Computed values

monoclinic CrMnPGe in Cm, #8, under uniaxial strain of -3% in the [100] direction by DFT (PBEsol) (remark: doubtful) -> net magnetic moment 0.00 μB per atom
rhombohedral PtNi2TeO6 in R3, #146, under uniaxial strain of -1.6% in the [11-20] direction by DFT (PBE) -> net magnetic moment 0.40 μB per atom
orthorhombic Ti2WVO8 in Cmmm, #65 by WC (remark: not the ground state) -> net magnetic moment 0.23 μB per atom
hexagonal CsGe3VO9 in P-6c2, #188 by PBE+U -> net magnetic moment 0.00 μB per atom
orthorhombic Fe7Co5Ni2 in Cmmm, #65, applied [100]–[001] shear of +4.5% by DFT (PBE) -> net magnetic moment 2.11 μB per atom
cubic MgMn2S4 in Fd-3m, #227 by DFT-LDA -> net magnetic moment 0.57 μB per atom
orthorhombic CuF2 (copper difluoride) in Pbca, #61 by r2SCAN+rVV10 -> net magnetic moment 0.00 μB per atom
Zr2Fe3Ge in P63/mmc, +3% uniaxial strain along [0001], other dimensions held by DFT (PBE) -> net magnetic moment 0.70 μB per atom
trigonal YMoSe3 in P3m1, #156, under uniaxial strain of +0.75% in the [11-20] direction by PBE+D3(BJ) -> net magnetic moment 0.25 μB per atom
monoclinic ZrVSe4 in Pc, #7, -0.8% isotropic strain within the (001) plane by DFT (PBEsol) -> net magnetic moment 0.17 μB per atom
CaFe4Al8 in Fmm2 by DFT (PBE) -> net magnetic moment 0.00 μB per atom
CdMnS2 in R3m by PW91 (remark: not the ground state) -> net magnetic moment 1.25 μB per atom